DFT results

formula & space group & theory & remark & alloy formation enthalpy from the Fm3̄m parent compounds CdF₂ and CdH₂ [meV/atom] \\
\hline
cubic Cd₂H₃F & Pn3̄m, No. 224 & r²SCAN & doubtful: the cell and its end members may not have kept one structure & -17.02 \\
Cd4H5F3 & P-43m & PET-MAD-S 1.6 (machine-learned potential) & doubtful: the cell and its end members may not have kept one structure & 69.12 \\